r2SCAN ΔSCF on r2SCAN+rVV10 geometries gives a surface Ta atom (bonded to 10 Ta, and to F of the adsorbate; level with the adsorbate-free surface's top heavy atom; one of 5 alike) beside reacted SiF4 (split into F3Si (on Ta) and F (on Ta)) on bare Ta(110) (coverage 0.81 per nm²) (remark: its lab check passed, but had no case like this; other products may be lower) a core-level Ta 4f7/2 binding energy (from the Fermi level, calibrated to one measured line) of 22.22 eV, a core-level Ta 4f7/2 binding-energy shift (relative to the substrate's own line) of 0.65 eV, an initial-state part of the Ta 4f7/2 shift (relative to the substrate's own line) of 0.79 eV and a final-state (screening) part of the Ta 4f7/2 shift (relative to the substrate's own line) of -0.14 eV.
r2SCAN ΔSCF on r2SCAN+rVV10 geometries predicts that a surface Ta atom (bonded to 5 O, and to O of the adsorbate; 1.9 Å below the adsorbate-free surface's top heavy atom) beside intact adsorbed MoO2Cl2 on amorphous Ta2O5 with 4.7 OH per nm² (coverage 0.79 per nm²) (remark: its lab check passed, but had no case like this; one small patch, and a learned potential made the glass; the surface is metastable, as it has a lower form; its calibration, in a metal, may not carry over; less sure for a transition metal in a compound) has a core-level Ta 4f7/2 binding energy (from the vacuum level of the adsorbate-free surface, calibrated to one measured line) of 31.06 eV.